First-principles data

With r2SCAN+rVV10, we obtain for an inhibitor layer of hexanethiol (bound by HexSH → C6H13S* + ½ H2) on clean (0001) facet of Ru (1.57 nm² supercell, coverage of 0.6 molecules/nm²) a θ_vdW of 0.27, a maximum opening diameter of 8.3 angstrom and a mean h_top of the molecules, measured from the surface of 4.8 angstrom.
Calculations on the reaction Zn(PMe3)* + PMe3(g) → Zn(PMe3)2* at a top Zn atom (originally bonded to 4 F and 1 O) on fluorinated wurtzite ZnO(10-10), with 11.9 F per nm² (1.34 nm² cell) with rev-vdW-DF2//r2SCAN+rVV10 (remark: not checked against measurements; a state may be metastable; the surface is metastable, as it has a lower form) yield a reaction energy for uptake of the ligand of -1.59 eV.
With RPBE, we obtain for an isolated Cu adatom on Cu(100) biaxially compressed by 3% (remark: not checked against measurements) an activation energy for adatom hopping along the easiest direction of 0.444 eV.
Calculations on the reaction Hf(NMe2)4 → Hf(NMe2)3* + NMe2* (with further changes of bonds; Hf(NMe2)4 = tetrakis(dimethylamido)hafnium) on HfO2(-111) (monoclinic, hydroxylated, terminal OH 2.3/nm², bridging OH 2.3/nm²) (supercell area 1.31 nm², p_gas = 10 Pa) with transition-state theory on optB88-vdW//r2SCAN+rVV10 (remark: r2SCAN+rVV10 missed its lab check on sticking probabilities; other bonds change too; with estimated vibrations) yield a base-10 logarithm of the per-site net rate in s⁻¹ at 150 °C, assuming no competing reactions of 4.0, a base-10 logarithm of the per-site net rate in s⁻¹ at 250 °C, assuming no competing reactions of 4.1, a base-10 logarithm of the per-site net rate in s⁻¹ at 350 °C, assuming no competing reactions of 4.0 and a base-10 logarithm of the per-site net rate in s⁻¹ at 450 °C, assuming no competing reactions of 4.0.
With r2SCAN meta-GGA, we obtain for an O atom (neighbours Zn at 1.92 Å (which has 3 O), Ga at 1.95 Å (3 O), Zn at 2.03 Å (4 O), In at 2.33 Å (6 O); 2.22 Å from the defect) at an O vacancy holding one H (charge -1; as H on metal; the missing O was bonded to 2 In, 1 Ga and 1 Zn; nearest metals In at 2.0 Å, Zn at 2.0 Å, Ga at 2.5 Å, In at 2.6 Å and Zn at 3.1 Å) in amorphous indium gallium zinc oxide with an atomic ratio of In:Ga:Zn = 1:3:6 (remark: such values missed their lab check; a learned potential made the glass; the structure isn't a minimum in HSE06; metals trap two of the electrons, and in HSE06 such forms are almost never as stable as charge +1; includes a lasting rearrangement of the glass) a ¹⁷O quadrupole coupling C_Q (eQV_zz/h) of -1.09 MHz and an asymmetry parameter η of the electric field gradient tensor of 0.62.
With r2SCAN ΔSCF, we obtain for the hydrogen-germanium pair (H_i–Ge_Si) in alpha-quartz silica [P3221, no. 154] (charge +1, atom: Ge with 4 O at 1.70 to 1.89 Å, part of the defect) (remark: such values missed their lab check) a Ge 2p XPS chemical shift vs. Ge on the Si site (q = 0) of 1.67 eV, an initial-state component of the Ge 2p XPS chemical shift, referenced to germanium substituting for silicon in the 0 charge state of 1.71 eV and a final-state contribution to the Ge 2p core-level shift relative to Ge on the Si site in charge state 0 of -0.04 eV.
With PBE0-D3(BJ), we obtain for the gas-phase reaction InMe2(OSiH3) → InMe2 + OSiH3 an In-O internuclear distance to the outgoing ligand in the undissociated reactant of 2.017 angstrom, a total Wiberg-Mayer bond order to the leaving ligand of 0.69, a relaxed force constant of the dissociating bond of 246 N/m, a net charge on the dissociating ligand in the undissociated reactant from Bader analysis of -0.73 e and an electronic dissociation energy to frozen fragments of 437 kJ mol⁻¹.
Calculations on one I-for-Si substitution 5.1 Å deep in PtSi(011) with Si termination (axes chosen so that b < a < c) with RPBE on rescaled rev-vdW-DF2 geometries (remark: the same calculation in rev-vdW-DF2 missed its lab check on pure metals) yield a substitution energy ΔE_sub (I source: HI gas minus 0.5 H2, Si sink: solid Si) of 4.06 eV.
Calculations on an F atom (in F6Mo; bonded to Mo; one of 3 alike) of reacted MoF6 (turned into F6MoO (with O from the slab, on In and Zn)) on a-InGaZnO4 (6.9 OH/nm²) (θ = 0.86 nm⁻²) with r2SCAN+rVV10 (remark: one small patch, and a learned potential made the glass; the surface is metastable, as it has a lower form; other products may be lower) yield a d(F–Mo) of 1.85 angstrom and a vertical offset Δz from the highest non-H atom of the pre-adsorption surface of 2.6 angstrom.
With r2SCAN + Boltzmann transport with a constant mean free path, we obtain for C15 LuNi2 (DFT-r2SCAN optimised crystal structure) (remark: this method missed its lab check; the bands' parts of the mean Hall coefficient nearly cancel, so unequal scattering could change even its sign) an ordinary RH (295 K, B → 0) of 1.15 ×10⁻¹⁰ m³/C.
With RPA@PBEsol//r2SCAN+rVV10, we obtain for the reaction HCl(g) → HCl(surface, split or whole) on hydroxylated α-phase Al2O3(0001) with 15.3 bridging OH per nm², after adsorbing 2.9 HCl per nm² (1.37 nm² supercell) (remark: not checked against measurements) a coverage-averaged reaction energy, 0 → this coverage of -0.50 eV.
Calculations on a cobalt interstitial (Co_i) in monoclinic B4C (boron carbide) [Cm, no. 8] with HSE06 hybrid DFT (remark: a lower state may be missing; this method missed its lab check) yield a most positive stable charge state of 2 e and a minimum stable charge state of -1 e.
With HSE06+rVV10 on r2SCAN+rVV10 geometries, we obtain for single Pd atom on freestanding monolayer h-BN with a tetravacancy (one B and its three nearest neighbours missing) (adatom at its adsorption site, supercell with 68 sheet atoms) a HOMO energy referenced to vacuum at the atom-bearing face of -5.33 eV and an ε_LUMO relative to E_vac on the atom's side of -1.84 eV.
Calculations on CH3NCCH2 on CsCl-structured RuSi(110), mixed Ru/Si termination with detailed balance with unit sticking on r2SCAN+rVV10//rev-vdW-DF2 (remark: the same calculation in rev-vdW-DF2 missed its lab check on binding energies) yield a common logarithm of the desorption rate coefficient k_des in s⁻¹ at 200 °C of -2.1, a common logarithm of the desorption rate coefficient k_des in s⁻¹ at 300 °C of 1.6 and a common logarithm of the desorption rate coefficient k_des in s⁻¹ at 400 °C of 4.2.
Calculations on interstitial Cu in organosilicate glass (SiCOH) with a CH3/Si ratio of 2/3 (ground-state site in each structural model, averaged over models) with r2SCAN meta-GGA (remark: not checked against measurements; the glass is a bond-switching model) yield a transition level ε(-/+) measured from the VBM of 4.09 eV.
Calculations on RuCl3(OH)(g) dissociating to RuCl3(g) and OH(g) with PBE0-D3(BJ)//ωB97X-D3(BJ) (remark: not checked against measurements) yield a dissociation energy at 0 K of 2.51 eV.